Simulation summary

r2SCAN gives CoPt (Pm-3m) (remark: doubtful: it includes the strain energy of another functional's geometry) an E_form of -0.01 eV per atom. In the lab, CoPt (P4/mmm) shows a formation enthalpy of -26.8 kJ/mol (ordered).
PET-OMAD-S (machine-learned potential) predicts that CaLaAg4Ge4 (C2/m) has a lowest Γ-point phonon frequency excluding acoustic modes (imaginary reported as negative) of 53.43 cm^-1.
r2SCAN gives Cr2Nb4C3 (P-3m1) (with the lattice vectors of Ta2Nb4C3) a spin polarisation near the Fermi level of -16.68 % and a largest local magnetic moment (spin contribution) of 2.572 Bohr magnetons.
Stillinger-Weber (force field) predicts that Zn6S5Te (P3m1) (remark: without LO-TO splitting) has a highest phonon wavenumber at q = 0 (without LO–TO splitting) of 455 cm^-1.